Computed values

1. SiBr3CH3 on the silicon-terminated (021) surface of C49-phase TiSi2 (lattice parameters a < c < b): rev-vdW-DF2 carbon–hydrogen bond length in the adsorbate 1.10 Å, carbon–silicon bond length in the adsorbate 1.85 Å, maximum Si–Br bond distance in the adsorbate 2.24 Å